Task: estimate the r2SCAN+SOC result for the neutral silver self-interstitial (Ag_i) in Ba2Pd3AgSb4 (space group P-4m2) (30 atoms per supercell, pure elements as reference) (remark: doubtful: it includes the strain energy of another functional's geometry).
Answer: E_f 1.4 eV

Task: estimate the HSE06 result for a neutral missing nitrogen atom (v_N) (next to 4 In) in In3AlN2P2 (space group Amm2) (32 atoms per supercell).
Answer: computed width of the largest electronic gap close to EF 0.306 eV and computed gap between the highest occupied and lowest unoccupied levels 0.000 eV

Task: estimate the HSE06 result for a neutral H interstitial in RuAgBi2O6 (space group R3) (30-atom cell, from the pure elements) (remark: doubtful: it includes the strain energy of another functional's geometry).
Answer: E_f -0.9 eV

Q: What does MACE-MPA-0 (machine-learned potential) give for Sc2Rh4Ag2B (space group I4/mmm)?
A: The formation energy is -0.5 eV per atom.

Q: What does HSE06 give for a (110)-oriented surface of WFePt2 (space group P4/mmm) (film 3.8 angstroms in thickness) (remark: doubtful: the run may have ended in a false, metastable or unconverged electronic or spin state)?
A: The N(E) within ~0.2 eV of EF is 0.562 states/eV per atom, the spin polarisation of the electronic states near the Fermi level is -37.46 % and the maximum local spin moment is 3.463 μB.

Q: What does LDA give for a (010) film of Mg5CdS6 (about 11 Å thick ({110} on the underlying cubic axes))?
A: The valence band maximum below the vacuum level is 5.0 eV.

Q: What does r2SCAN+D3(BJ) give for a calcium atom occupying a strontium lattice site (Ca_Sr) (4-fold site) in SrHfO3 (space group Cmcm) (on 1 of 8 sublattice sites)?
A: The substitution energy E_sub is 0.2 eV.

Task: estimate the rev-vdW-DF2 result for a (101)-oriented surface of NiFe (space group I4_1/amd) (film 12.5 angstroms in thickness).
Answer: N(E) within ~0.2 eV of EF 1.183 states/eV per atom, spin polarisation of the electronic states near the Fermi level -72.50 % and maximum local spin moment 2.828 μB

Task: estimate the TM result for a neutral cobalt-on-hafnium antisite defect (Co_Hf) (8-fold site) in Hf3RhCo2 (space group P4/mmm) (24 atoms per supercell, pure elements as reference) (remark: doubtful: it includes the strain energy of another functional's geometry).
Answer: E_f 2.0 eV

Task: estimate the r2SCAN+D3(BJ)-ATM result for Sc4AsS3 (space group I4/mmm).
Answer: V/N 18 Å³ per atom

Task: estimate the HSE06 result for Ba4Mg4Pb3Ge (space group I4mm).
Answer: N(E) within ~0.4 eV of EF 0.112 states/eV per atom and excess enthalpy over a mechanical mixture of P4/nmm BaMgPb and P4/nmm BaMgGe 11.40 meV atom⁻¹

Q: What does HSE06 give for a (110)-oriented surface of Sc4CoCu3 (space group P4/mmm) (film 4.5 angstroms in thickness)?
A: The net spin moment is 0.0 μB per atom.

Task: estimate the r2SCAN result for P substituting for S (site 3 of 4) in Zn8S4Se3Te (space group P3m1) (1 in 12).
Answer: length of lattice vector a 3.938 angstrom, cell length c 26.00 angstrom, mean dopant-site bond length (CN = 4) 2.322 angstrom and relative change in volume per atom 0.093 %

Task: estimate the HSE06 result for the (010) surface of Sc2ZrCoCu2Al3 (space group Amm2) (5.7 Å film).
Answer: work function φ 3.1 eV

Task: estimate the r2SCAN0 result for a neutral missing cadmium atom (v_Cd) (next to 4 S) in Pb3Cd3S4Se2 (space group Cm) (36 atoms per supercell).
Answer: computed gap between the highest occupied and lowest unoccupied levels 1.806 eV

Task: estimate the r2SCAN result for a (11-20)-oriented surface of PdAu3In3Sn3 (space group P3m1) (film 4.4 angstroms in thickness).
Answer: mean distance to the closest neighbouring atom 2.732 angstrom, film thickness measured between the outermost atomic centers 2.856 angstrom and closest atom–atom distance 2.636 angstrom

Task: estimate the SevenNet-l3i5 (machine-learned potential) result for Ca3PdIn3Sn2 (space group P-62m).
Answer: formation energy -0.6 eV per atom

Q: What does r2SCAN give for a neutral missing zinc atom (v_Zn) (site 2 of 4) in Mg3Zn4S7 (space group Cm) (42 atoms per supercell)?
A: The cell spin magnetic moment is 2 μB and the maximum local spin moment is 0.292 μB.

Q: What does HSE06 give for a (010)-oriented surface of In2AlSb3 (space group Pmmn) (film 11.7 angstroms in thickness) (remark: doubtful: it includes the strain energy of another functional's geometry)?
A: The surface energy per unit area is 0.3 J m-2.

Q: What does r2SCAN give for Ru2Ir3Zn (space group P4/mmm)?
A: The N(E) within ~0.4 eV of EF is 0.744 states/eV per atom.

Q: What does PBEsol+SOC give for a calcium atom occupying a strontium lattice site (Ca_Sr) (next to 4 Rh and 4 Si) in Sr2Rh2GeSi (space group P4mm) (on 1 of 8 sublattice sites)?
A: The N(E) within ~0.4 eV of EF is 0.520 states/eV per atom.

Q: What does r2SCAN give for Cu substituting for Co in Co4B6O13 (space group I-43m) (1 in 8) (remark: not the ground state)?
A: The length of lattice vector a is 7.461 angstrom, the mean dopant-site bond length (CN = 4) is 2.009 angstrom and the relative change in volume per atom is -0.215 %.

Task: estimate the r2SCAN result for a (10-10)-oriented surface of Cu7Zn2 (space group P-62m) (film 12.0 angstroms in thickness).
Answer: mean distance to the closest neighbouring atom 2.452 angstrom, film thickness measured between the outermost atomic centers 10.37 angstrom and closest atom–atom distance 2.416 angstrom

Q: What does PBEsol+D3(BJ) give for BeAg2GeS4 (space group I-4)?
A: The computed width of the largest electronic gap close to EF is 1.437 eV and the computed gap between the highest occupied and lowest unoccupied levels is 1.437 eV.